Calculated properties

Formula; Symmetry; Functional; Lowest zone-center optical phonon frequency (negative if imaginary) [cm-1]
FeCo4Ni2Pd; Pm, no. 6; SevenNet-0 (machine-learned potential); 73.48
NbVN; P4/nmm; HSE06; 142.5